Formula & Symmetry & System & Theory & Electron work function [eV] \\
\hline
IrV & - & (110) film, slab thickness of about 8 Å & DFT-LDA & 5.10 \\
Ca$_2$As & I4/mmm & (100) surface, t$_{film}$ = 9.2 Å & DFT (PBE) & 2.54 \\